DFT results

CaCu2SiSe2Te2 in C2 by HSE06 → mean distance between the calcium site and the 12 closest atoms 3.581 angstrom